DFT results

Calculations on a sheet of InTe (R3m) (2 layers) with DFT-LDA (remark: doubtful) yield a VBM depth below vacuum of 5.22 eV. With PET-OMat-S (machine-learned potential), we obtain for ordered Mg$_{0.2}$Zn$_{0.8}$S (R3m, #160) a C$_{44}$ of 25.21 GPa. With r2SCAN meta-GGA, we obtain for Pb substituting for Ti (site 3 of 3) in HfTi5N6 (P2/m) (20% Pb) a DOS near E$_F$ (about ±0.4 eV) of 0.350 states/eV per atom. Calculations on the (001) surface of rutile GeO2 (P42/mnm) (8.7 Å film) with DFT (PBE) yield an average nearest-neighbour interatomic distance of 1.838 Å, a slab thickness between the outermost nuclei of 7.638 Å and a closest atom–atom distance of 1.809 Å. With RPBE, we obtain for ordered Mg$_{0.25}$Zn$_{0.75}$Sn$_{0.5}$Si$_{0.5}$O$_3$ (R3, #146) (remark: doubtful: it includes the strain energy of another functional's geometry) a heat of formation of -1.74 eV atom⁻¹. With DFT (PBEsol), we obtain for Ag substituting for Ba in Ba2LaTaO6 (C2/m) (1 in 8) a unit cell dimension a of 10.55 Å, a b lattice parameter of 6.056 Å, a lattice parameter c of 6.092 Å, a mean distance between the dopant and its 5 nearest neighbours of 2.424 Å and a relative change in volume per atom of -0.154 %. With r2SCANh, we obtain for SnSi$_2$O$_6$ (C2, #5) a calculated largest gap near E$_F$ of 4.940 eV and a calculated energy gap between occupied and unoccupied states of 4.940 eV. Calculations on substitutional O on the N site (O$_{N}$) (next to 6 Zr) in Hf$_2$Zr$_2$CN$_3$ (R3m, #160) (substitution level 1/12) with SevenNet-0 (machine-learned potential) yield a substitution energy of -1.43 eV. Calculations on ordered Ge$_{0.75}$Si$_{0.25}$O$_2$ (C2/m, #12) with r2SCAN+D3(BJ) yield an atomic volume of 8.8 Å^3/atom. Calculations on PdNiAl$_3$ (P3m1, #156) with DFT-LDA yield a unit cell dimension a of 4.067 Å, a lattice parameter c of 5.001 Å, a theoretical density of 5.703 g cm⁻³, an average nearest-neighbour interatomic distance of 2.455 Å and a closest atom–atom distance of 2.424 Å. With MACE-MPA-0 (machine-learned potential), we obtain for the (001) surface of bcc Fe (Im-3m) (21.2 Å film) a surface energy γ of 2.50 J/m². In experiments on Fe (Im-3m), the mean surface energy is 2.17 J/m². Calculations on the (10-10) surface of LiBaBi (P-62m) (14.5 Å film) with DFT-LDA yield an EA of 2.36 eV. Calculations on ordered ZnSe$_{0.5}$Te$_{0.5}$ (R3m, #160) with HSE06@PBE yield a calculated electronic band gap of 1.40 eV. Experiment gives ZnSe0.5Te0.5 (alloy, F-43m) a band gap of 2.3 eV. With r2SCAN meta-GGA, we obtain for the (010) surface plane of WGeSi (Fmm2, #42) (slab thickness = 14.0 Å) a calculated electronic band gap of 0.00 eV. Calculations on rocksalt yttrium bismuthide with MACE-MPA-0 (machine-learned potential) yield a modulus of rigidity (Hill average) of 30.46 GPa, a Hill Young's modulus E$_H$ of 76.38 GPa, a C$_{11}$ of 121.0 GPa, a C$_{12}$ of 17.02 GPa, a C$_{44}$ of 20.98 GPa and a VRH Poisson's ratio of 0.254. With DFT (PBEsol), we obtain for neutral Xe in an interstitial position (Xe$_{i}$) in filled skutterudite LaRu$_4$P$_{12}$ (34-atom cell, μ$_i$ = μ$_i$(pure element)) an E$_{form}$ of 10.59 eV. With HSE06 hybrid DFT, we obtain for BiSbTe$_3$ (C2/m, #12) a calculated largest gap near E$_F$ of 0.328 eV and a calculated energy gap between occupied and unoccupied states of 0.328 eV. With DFT (PBE), we obtain for substitutional Cd on the Ag site (Cd$_{Ag}$) in AgAl$_6$ (R$\bar{3}$, #148) (substitution level 1/4) a DOS near E$_F$ (about ±0.4 eV) of 0.385 states/eV per atom. With DFT (PBE), we obtain for a neutral Ge-on-Si antisite defect (Ge$_{Si}$) (site 1 of 3) in ordered Ge$_{0.125}$Si$_{0.875}$ (R3, #146) (32-atom simulation cell) a DOS near E$_F$ (about ±0.4 eV) of 0.123 states/eV per atom. Calculations on the (110) surface plane of TiVGe$_2$Si$_2$ (F222, #22) (slab thickness = 10.3 Å) with DFT-LDA (remark: doubtful: it includes the strain energy of another functional's geometry) yield a surface energy γ of 2.30 J/m². Calculations on rock-salt RbF (Fm-3m) with PBE+D3(BJ) (remark: doubtful: it includes the strain energy of another functional's geometry) yield a heat of formation of -2.74 eV atom⁻¹. Experiment gives RbF (Fm-3m) a formation enthalpy of -131 kcal/mol (rock salt). With DFT (PBEsol), we obtain for the (100) surface plane of TiVO$_4$ (Cmmm, #65) (slab thickness = 12.8 Å) a DOS near E$_F$ (about ±0.2 eV) of 0.285 states/eV per atom, a spin polarisation in the vicinity of the Fermi level of 95.75 % and a maximum spin magnetic moment on a single atom of 0.916 Bohr magnetons. With r2SCAN meta-GGA, we obtain for the (100) surface plane of LuNi$_2$Ge$_2$ (I4/mmm, #139) (slab thickness = 4.0 Å) a DOS near E$_F$ (about ±0.2 eV) of 0.538 states/eV per atom. With r2SCAN meta-GGA, we obtain for the (010) surface of In2GaAsSb2 (Imm2) (20.2 Å film) an EA of 4.60 eV. Calculations on a (010) surface slab of Ag$_2$InSn (roughly 10 angstroms thick, using the ordered phase's crystallographic axes) with DFT (PBEsol) yield a unit cell dimension a of 5.733 Å, a b lattice parameter of 6.087 Å, an average nearest-neighbour interatomic distance of 2.866 Å and a thickness between the outermost atoms of 7.839 Å. With PBE+D3(BJ), we obtain for Ti4S4Te3Se (P3m1) an atomic volume of 21.2 Å^3/atom. With DFT (PBEsol), we obtain for ordered W$_{0.25}$Mo$_{0.75}$ (P4/mmm, #123) a DOS near E$_F$ (about ±0.4 eV) of 0.598 states/eV per atom. Calculations on substitutional Ga on the Cd site (Ga$_{Cd}$) in ordered CdAs$_{0.5}$P$_{1.5}$ (C2, #5) (substitution level 1/8) with PET-OMAD-S (machine-learned potential) yield a substitution energy of 0.30 eV. Calculations on the (110) surface plane of Zn$_2$SO (P4/mmm, #123) (slab thickness = 9.5 Å) with HSE06 hybrid DFT yield a VBM depth below vacuum of 6.21 eV. With PET-OMAD-S (machine-learned potential), we obtain for a neutral S self-interstitial (S$_{i}$) in ordered Hf$_{0.5}$Zr$_{0.5}$S$_2$ (P2/m, #10) (24-atom cell, μ$_i$ = μ$_i$(pure element)) (remark: doubtful: it includes the strain energy of another functional's geometry) an E$_{form}$ of 0.95 eV. With DFT (PBE), we obtain for a neutral Bi-on-Ru antisite in YRuBi (F-43m) (24-atom cell, from the pure elements) an E$_{form}$ of -0.55 eV. Calculations on MgZn3Sn2O8 (R-3m) with r2SCAN+D3(BJ)-ATM yield a bulk modulus B of 173 GPa.